formula; space group; case; theory; remark; result
Al3FeSi2; I4cm, No. 108; iron-site cobalt, 1-in-4 replacement; HSE06; doubtful; substitution energy E_sub -0.7 eV
MoTaS3Se; P-3m1, No. 164; neutral antisite tantalum on the molybdenum sublattice, 36 atoms per supercell, pure elements as reference; HSE06; doubtful: it includes the strain energy of another functional's geometry; formation energy E_f -0.9 eV
ZnTaTiC; -; (11-20) surface slab, ca. 9 Å thick, in the ordered crystal's own setting, outermost Ti sites occupied by Hf; r²SCAN; -; vacuum work function 3.1 eV
TiTa2Nb2; C2/m; (100) surface, 6.7 Å film; r²SCAN; -; vacuum work function 3.9 eV
TaHf2Te6; C2/m, No. 12; -; r2SCAN+D3(BJ); -; E_form -0.8 eV per atom
Mn2CrC; Cmcm, No. 63; -; r²SCAN; -; bulk modulus 325 GPa
Sn2Ti6O; P-3m1, No. 164; neutral vacant titanium site, 27 atoms per supercell, pure elements as reference; PBEsol; -; formation energy E_f 1.6 eV
Au3InAg12; Im-3m, No. 229; -; PET-OMat-S (machine-learned potential); -; "vt (polycrystal) 1.378 km s⁻¹; Debye temperature ΘD from the average sound velocity 176.7 K"
TiIr8; I4/mmm; -; r²SCAN; -; density of states N(E) averaged over approximately EF ± 0.2 eV 1.007 states/eV per atom
B-Ta2O5; C2/c; Zn substituting for Ta, 1 in 12; r²SCAN; -; substitution energy E_sub 11.7 eV
NiFeHfSi2; I-4m2, No. 119; -; PBEsol; without LO-TO splitting; highest optical phonon frequency at Γ 529 cm⁻¹
Al3Pt2; P-3m1, No. 164; -; SCAN; -; density of states N(E) averaged over approximately EF ± 0.4 eV 0.180 states/eV per atom
Sn2Sb2Se5; P-3m1, No. 164; antimony-site silicon, 1-in-8 replacement; SevenNet-l3i5 (machine-learned potential); doubtful: it includes the strain energy of another functional's geometry; substitution energy E_sub 0.7 eV
InNb3; P4/mmm, No. 123; (110) surface plane, 7.2 Å slab; r²SCAN; -; "mean distance to the closest neighbouring atom 2.797 angstrom; slab thickness between the outermost nuclei 5.362 angstrom; closest atom–atom distance 2.685 angstrom"
Cu2B2SSe3; C2, No. 5; copper-site zinc, 1-in-8 replacement; PBEsol; -; substitution energy E_sub 1.2 eV
Cu3Ag2; P4/nmm, No. 129; -; PBEsol; -; density of states N(E) averaged over approximately EF ± 0.4 eV 0.295 states/eV per atom